Calculated properties

FePt5 in Cmmm
functional: r2SCAN meta-GGA
cell volume per atom: 14.9 Å³ per atom

Nb2MoO8 in P1, +1.6% biaxial strain in the (001) plane
functional: MN12-SX
calculated lowest direct band-gap energy E$_{dir}$: 4.265 eV

YSeI in Pmmn, -3% biaxial strain in the (001) plane, other dimensions held
functional: HSE06+D3
remark: without LO-TO splitting
highest phonon wavenumber at q = 0 (without LO–TO splitting): 240 cm⁻¹

Ca$_{2}$Al$_{2}$Se$_{5}$ in P$\bar{3}$m1, No. 164, (0001) biaxial strain, ε = +1%
functional: HSE06+D3
calculated lowest direct band-gap energy E$_{dir}$: 1.629 eV
strain energy E$_{s}$: 1.579 meV atom⁻¹
direction-averaged in-plane stress σ$_{ip}$ (positive for tension): 0.968 GPa

Mg$_{4}$MnSe$_{2}$Te$_{3}$ in Imm2, No. 44, lattice fixed to that of Cd$_{4}$MnSe$_{2}$Te$_{3}$
functional: DFT (PBEsol)
highest spin magnetic moment among all atomic sites: 4.394 Bohr magnetons

Li2GeSe3 in Imm2
functional: HSE06 hybrid DFT
calculated lowest direct band-gap energy E$_{dir}$: 1.592 eV

CuGaCl$_{4}$ in I$\bar{4}$, No. 82
functional: MACE-MPA-0 (machine-learned potential)
bulk modulus: 7 GPa

Ta4GaInC2 in P-6m2, on the lattice of Ta4GaAlC2
functional: r2SCAN meta-GGA
basal-plane ρ$_{e}$-ph at 300 K: 14.28 μΩ-cm
phonon contribution to the c-axis resistivity at 300 K: 73.09 μΩ-cm
λ$_{ep}$: 0.386
electron mean free path at 300 K: 7.529 nm

Ta4NbCN4 in P3m1
functional: DFT (PBEsol)
heat of formation: -1.13 eV per atom

Sc$_{2}$Ni$_{2}$Zn in Immm, No. 71
functional: DFT (PBEsol)
cell volume per atom: 15.3 Å³ per atom

Pb3SnS4 in R-3m, +2.4% biaxial strain in the (0001) plane, other dimensions held
functional: HSE06 hybrid DFT
calculated E$_{g}$: 0.58 eV

Sc$_{2}$S in P4/nmm, No. 129
functional: MACE-MPA-0 (machine-learned potential)
heat of formation: -1.23 eV per atom